Computed values

With r2SCAN on r2SCAN+rVV10 geometries, we obtain for a surface Si atom (bonded to 3 N, and to C of the adsorbate; 0.2 Å below the adsorbate-free surface's top heavy atom; one of 2 alike) beside reacted AlMe2Cl (split into Al (on N), 2 × CH3 (on Si) and Cl (on Si)) on clean β-Si3N4(0001) surface (adsorbed at a surface density of 0.67 × 10¹⁴ per cm²) (remark: the surface is metastable, as it has a lower form; other products may be lower) a Bader charge on Si in the ground state of 2.98 e and a Bader atomic charge q(Si) in the core-hole final state, hole charge counted of 2.59 e.

With r2SCAN on r2SCAN+rVV10 geometries, we obtain for a surface Si atom (bonded to O and 2 Si, and to F of the adsorbate; 1.5 Å below the adsorbate-free surface's top heavy atom) beside reacted F2 (split into 2 × F (on Si)) on Si(100)(2×1) with 0.5 ML OH and 0.5 ML H paired on each dimer, with OH confined to one side of the row (adsorbed at a surface density of 0.85 × 10¹⁴ per cm²) (remark: other products may be lower) a Bader charge on Si in the ground state of 1.48 e and a Bader atomic charge q(Si) in the core-hole final state, hole charge counted of 0.86 e.

Calculations on the (Al(Si)–Mg(Si)) defect complex in alpha-quartz SiO2 (charge state -1) with DFT (r2SCAN) yield an atoms-in-molecules (AIM) charge of one silicon atom 3.5 Å from the defect's center of 3.23 e, an atoms-in-molecules (AIM) charge of one oxygen atom 3.5 Å from the defect's center of -1.63 e, an atoms-in-molecules (AIM) charge of one silicon atom 3.8 Å from the defect's center of 3.22 e, a mean Bader charge on 2 Si atoms at 3.9 Å from the defect centre of 3.21 e, an atoms-in-molecules (AIM) charge of one silicon atom 4.6 Å from the defect's center of 3.21 e and an atoms-in-molecules (AIM) charge of one oxygen atom 4.6 Å from the defect's center of -1.62 e.

With r2SCAN on r2SCAN+rVV10 geometries, we obtain for a surface Si atom (bonded to 4 Ni and Si, and to Cl of the adsorbate; 0.1 Å above the adsorbate-free surface's top heavy atom) beside reacted SiH2Cl2 (split into ClH2Si (on Ni and Si) and Cl (on Si)) on bare (010) surface of NiSi (space group Pnma, b < a and b < c) (adsorbed at a surface density of 0.89 × 10¹⁴ per cm²) (remark: the thin slab distorts; the surface is metastable, as it has a lower form; other products may be lower) a Bader charge on Si in the ground state of 0.84 e and a Bader atomic charge q(Si) in the core-hole final state, hole charge counted of 0.07 e.

Calculations on the (N(C)–P(C)) defect complex in 4H-SiC (space group P63mc, no. 186) (4H polytype, charge 0, on the C site with 4 Si at 1.89 Å and the C site with 4 Si at 1.88 to 1.90 Å, atom: Si with 2 C at 1.87 to 1.88 Å, 1 N at 1.93 Å, 1 P at 2.29 Å and 3 Si at 2.47 to 2.65 Å, 1.9 Å from the defect) with DFT (r2SCAN) yield a ground-state Bader charge of Si of 1.98 e and a defect-induced change in the Bader charge on silicon of -0.76 e.

With r2SCAN on r2SCAN+rVV10 geometries, we obtain for a surface Si atom (bonded to H, 3 Co and 3 Si, and to Si of the adsorbate; 0.1 Å below the adsorbate-free surface's top heavy atom) beside reacted SiH2Cl2 (split into ClH2Si (on Co and Si) and Cl (on Co and Si)) on bare CoSi2(111), ending in a Si-Co-Si trilayer (coverage 0.91 per nm²) (remark: other products may be lower) a Bader charge on Si in the ground state of 0.91 e and a Bader atomic charge q(Si) in the core-hole final state, hole charge counted of -0.16 e.

Calculations on vacancy-mediated migration of Si in Mo (space group Im-3m, no. 229) (replacing molybdenum, with a molybdenum-site vacancy as its partner) with DFT (r2SCAN) yield a Bader charge on Si at the saddle point of -0.58 e, a local magnetic moment on Si in the transition state of 0.0 Bohr magnetons, a saddle-point relaxation volume of -9.5 Å³ and a closest Si-Mo contact in the saddle-point configuration of 2.67 Å.